{"formula": "Ta2MoWN2", "sg": "P2_1/m", "case": "SL with (m, n) = (2, 2)", "xc": "r²SCAN", "mean Mo NN distance [Å]": 2.189, "mean W NN distance [Å]": 2.197}